Q: What does HSE06 give for orthorhombic Hg3 Mg1 Se1 Te3 (#38)?
A: The hole mass (harmonic mean over directions) is 0.086 m_e.